Calculated properties

Formula & Space group & System & Functional & E_surf [J/m^2] \\
\hline
CrB4(100) surface & Immm & no spin & DFT-r2SCAN & 3.18 \\